Q: What does PBEsol give for ordered Mg0.75Zn0.25O (C2/m)?
A: The formation energy is -2.4 eV per atom.